| compound | symmetry | system | theory | remark | segregation energy to the dislocation for charge state 0, sign chosen so that positive means attraction [eV] |
|---|---|---|---|---|---|
| GaAs | F4̄3m | B-on-Ga substitution at the As-core perfect 60° dislocation, Burgers vector 1/2⟨110⟩, line along ⟨110⟩, glide plane (111), core structure: glide set, with a 5/7 ring and a single period, one defect per 16.0 Å of line | HSE06 on r2SCAN geometries | the same calculation in r2SCAN missed its lab check in Si | 0.65 |